Simulation summary

Calculations on LaPt₃ (space group R3̄m) with DFT (PBE) yield an energy of formation of -0.9 eV/atom.